Computed values

## reaction MoHCp2* → MoH(Cp)* + (Cp)* on Mo(110)
rev-vdW-DF2 results
remark: this method puts whole depositions too far uphill
reaction energy at infinite separation of the adsorbed species: -0.28 eV

## the reaction RuO3(OH)* + H* → RuO3* + H2O* on Ru(10-15)
rev-vdW-DF2 results
remark: this method puts whole depositions too far uphill
reaction energy at infinite separation of the adsorbed species: 0.16 eV